First-principles data

| formula | symmetry | system | functional | result |
|---|---|---|---|---|
| BaPt$_{2}$Au intermetallic | R-3m, #166 | (10-17) surface | r2SCAN | surface formation energy 0.93 J/m^2 |
| Y2InThN2 | P63/mmc | (10-10) surface | PBEsol | surface formation energy 1.23 J/m^2 |
| Pd3Au2Cd | Cmmm | - | r2SCAN | K$_{0}$ 153 GPa |
| Ba$_{6}$V$_{4}$SeS$_{15}$ | R3c, #161 | temperature: 300 | r2SCAN | LTC in the direction of easiest heat flow at room temperature from the phonon Boltzmann equation at the r2SCAN level 0.30 W/mK; isotope-pure κ$_{ph}$ at room temperature, averaged over directions (BTE, r2SCAN) 0.29 W/mK; 4ph scattering rate Γ$_{4ph}$ normalised by the total rate for heat-carrying modes at room temperature (BTE with r2SCAN force constants) 19.0 %; Λ$_{50}$ at room temperature (phonon BTE, r2SCAN) 1.2 nm; r2SCAN-BTE κ$_{l}$ ∥ a at room temperature 0.29 W/mK; lattice thermal conductivity along the b axis at room temperature (BTE, r2SCAN) 0.29 W/mK |
| brannerite-type MgV2O6 | C2/m | - | HSE06, on the structure from r²SCAN, of the electrons alone, at long wavelengths | HSE06 birefringence 0.303; index of refraction calculated with HSE06 2.077 |
| Ge3SiTe6 | P1 | - | perturbation theory (r²SCAN) | optical dielectric constant (AMSET input) 9.1 |
| KZnGaAs2 | Pnma | - | HSE06+D3 | cell volume per atom 21.9 Å³ per atom |
| barium selenide BaSe$_{2}$ | C222$_{1}$, #20 | - | r²SCAN+rVV10 | E$_{form}$ -1.63 eV/atom |
| Cu3FeTa3O12 | R-3 | - | r²SCAN+U | K$_{0}$ 226 GPa |
| copper oxide Cu$_{3}$O$_{4}$ | P4/m, #83 | - | r²SCAN+U | calculated bandgap 0.69 eV |
| Na$_{6}$VPS$_{8}$ | P-4, #81 | - | HSE06 | calculated bandgap 2.54 eV |
| cesium mercury zinc telluride Cs$_{2}$Hg$_{2}$ZnTe$_{4}$ | Ibam, #72 | start: HSE06 | GW (G₀W₀@HSE06) | calculated bandgap 2.37 eV |
| Zn$_{4}$GeO$_{6}$ | P3, #143 | carriers: electrons | PBEsol, with HSE06's band energies | electron mobility along the highest-mobility axis (full matrix elements) 120 cm2/V·s; basal-plane electron mobility (tetragonal, trigonal or hexagonal crystal) 120 cm2/V·s; μ$_{n}$ (∥ c) 110 cm2/V·s; electron mobility weighted by the density-of-states effective mass to the power 3/2 20 cm2/V·s; electron transport lifetime τ$_{tr}$ 21 fs; absolute value of the Seebeck coefficient S at n = 10¹⁸ cm⁻³ (n-type, same model) 300 μV K⁻¹ |
| zinc tantalum oxide ZnTa$_{2}$O$_{6}$ | P4$_{2}$2$_{1}$2, #94 | - | r²SCANh | electronic contribution to the dielectric constant 4.75; frequency of the softest optical mode at the Brillouin-zone center 38 cm^-1; max. Gamma-point phonon frequency (incl. LO/TO splitting) 946 cm^-1 |
| TbSb2 | Cmce | - | r²SCAN+rVV10, harmonic | minimum r2SCAN phonon frequency at cell-doubling zone-boundary points (negative if imaginary) 16 cm^-1; highest zone-centre mode frequency from r²SCAN, neglecting LO–TO splitting 181 cm^-1; r2SCAN wavenumber of the lowest Γ-point optical phonon (negative when imaginary) 28 cm^-1; ⟨ω$_{ph}$⟩ (r2SCAN) 106 cm^-1; zero-point energy E$_{ZP}$ from r2SCAN phonons 19.7 meV per atom; ratio of upper to lower edge energy of the lowest-energy phonon gap with the r2SCAN meta-GGA (taken as 1 if gapless) 1.11 |
| BaPb4Se5 | I4/m | temperature: 300 | Boltzmann equation in r²SCAN+rVV10 | mean fractional phonon linewidth at room temperature from r²SCAN Boltzmann transport calculations 14.46 % |
| Na2Ni3O7 | P-1 | temperature: 600, bands: hse06, carriers: holes, doping: 19 | strained cells' levels (r²SCAN, without spin-orbit coupling) | deformation potential E$_{def}$ of the valence band 1.8 eV |
| Mg$_{2}$SbN$_{3}$ | Imm2, #44 | temperature: 300 | Boltzmann equation in r²SCAN | average lattice thermal conductivity at room temperature (r2SCAN) 55.5 W/mK; smallest principal value of the lattice thermal conductivity tensor at room temperature from the Boltzmann transport equation with r²SCAN 43.69 W/mK; ratio of κ$_{L}$ in the most conductive direction to that in the least conductive at room temperature (Boltzmann transport, r²SCAN) 1.75; mean fractional phonon linewidth at room temperature from r²SCAN Boltzmann transport calculations 0.42 %; coherence fraction κ$_{C}$/(κ$_{P}$ + κ$_{C}$) at room temperature from r2SCAN BTE calculations 0.26 % |
| lead hafnium titanium oxide Pb$_{4}$Hf$_{3}$TiO$_{12}$ | Pm, #6 | - | r2SCAN | K$_{0}$ 136 GPa |
| CaAgI3 | C2/c | - | r2SCAN | K$_{0}$ 12 GPa |
| titanium tin carbide Ti$_{4}$SnC$_{3}$ | P6$_{3}$/mmc, #194 | - | PBEsol | cell volume per atom 12.2 Å³ per atom |
| K$_{6}$CdTl$_{6}$Pb$_{6}$ intermetallic | R-3, #148 | - | r2SCAN | ρ 6.73 g/cm³; energy relative to competing phases 27 meV per atom; crystal binding energy relative to isolated atoms 2.08 eV/atom |
| zinc cobalt manganese nitride Zn$_{2}$CoMn$_{9}$N$_{12}$ | P-3m1, #164 | - | r²SCAN, harmonic | maximum phonon wavenumber at the r2SCAN level 648 cm^-1; minimum r2SCAN phonon frequency at cell-doubling zone-boundary points (negative if imaginary) 90 cm^-1; ratio of upper to lower edge energy of the lowest-energy phonon gap with the r2SCAN meta-GGA (taken as 1 if gapless) 1; r2SCAN harmonic volumetric specific heat at 298 K 3.67 MJ/(m³·K) |
| a-type KCuF$_{3}$ | - | - | HSE06 | calculated bandgap 4.57 eV |